DFT (r2SCAN) predicts that NbFeRh6 [P4/mmm] has a σ_abs/V for a small spherical nanoparticle in water at λ = 400–700 nm of 7.0 μm²/μm³ and a σ_abs/V for a small spherical nanoparticle in water at λ = 700–1350 nm of 2.7 μm²/μm³. DFT (r2SCAN) gives Ag4Ba [#69] a σ_abs/V for a small spherical nanoparticle in water at λ = 400–700 nm of 34 μm²/μm³ and a σ_abs/V for a small spherical nanoparticle in water at λ = 700–1350 nm of 5.3 μm²/μm³. DFT (r2SCAN) gives Al2AuSr [#63] a σ_abs/V for a small spherical nanoparticle in water at λ = 400–700 nm of 20 μm²/μm³ and a σ_abs/V for a small spherical nanoparticle in water at λ = 700–1350 nm of 5.8 μm²/μm³. DFT (r2SCAN) gives Ca2Pt4ZnSn3 [P-4m2] a σ_abs/V for a small spherical nanoparticle in water at λ = 400–700 nm of 28 μm²/μm³ and a σ_abs/V for a small spherical nanoparticle in water at λ = 700–1350 nm of 5.4 μm²/μm³.